Computed values

[ωB97M-V/SMD//B3LYP-D4] HO2⁻-induced Si–O scission in Si(OSiH3)(OH)2-OSiH3 (a cluster mimicking SiO2) in aqueous medium via a pathway that preserves the reagent's O–O bond, 3 further explicit waters, etchant at 1 mol/L, associative path (remark: this method missed its lab check): contribution of the gas-phase electronic energy to Δ‡G at T = 25 °C = 40.6 kJ mol⁻¹, implicit solvation contribution to the free energy barrier at 25 °C = 17.3 kJ mol⁻¹, zero-point correction to the Gibbs free energy barrier at 25 °C = 0.6 kJ mol⁻¹, ΔH‡_thermal (25 °C, excl. ZPE) = -4.8 kJ mol⁻¹, entropy term (-TΔS) of the free energy barrier at 25 °C = 12.3 kJ mol⁻¹
[ωB97M-V/SMD//B3LYP-D4] aqueous cleavage of the Ge-S bond of Ge(OH)3-SGeH3 (a cluster model of sulfur-passivated germanium) by HF, 3 further explicit waters, etchant at 1 mol/L, associative path (remark: this method missed its lab check; a lower path may exist): contribution of the gas-phase electronic energy to Δ‡G at T = 25 °C = 33.9 kJ mol⁻¹, implicit solvation contribution to the free energy barrier at 25 °C = 6.0 kJ mol⁻¹, zero-point correction to the Gibbs free energy barrier at 25 °C = -6.2 kJ mol⁻¹, ΔH‡_thermal (25 °C, excl. ZPE) = 3.7 kJ mol⁻¹, entropy term (-TΔS) of the free energy barrier at 25 °C = 42.5 kJ mol⁻¹